Calculations on CsBiGeO4 (P21/m) with r2SCAN meta-GGA yield a zz component of the Cs electric-field-gradient tensor in its principal axis system of 7.10 ×10²¹ V/m², a ηQ(Cs) of 0.33, a magnitude of e²qQ/h at the Cs site of 0.589 MHz, a highest nuclear quadrupole resonance frequency of cesium of 0.125 MHz, a zz component of the Bi electric-field-gradient tensor in its principal axis system of -41.2 ×10²¹ V/m² and a ηQ(Bi) of 0.05.